DFT results

Calculations on Ga4NP2As [Cm] (+3% uniaxial strain along [001], other dimensions held) with PBEsol yield a theoretical electronic band gap of 0.00 eV.
Calculations on Ba$_2$ZrSnO$_6$ [P4/mmm, no. 123] with WC yield a cell volume per atom of 14.5 Å³ per atom.